Computed values

With DFT (PBEsol), we obtain for Co2NiAg in P3m1 (uniaxial strain ∥ [0001]: -1%) a mean transverse strain of 0.231 %.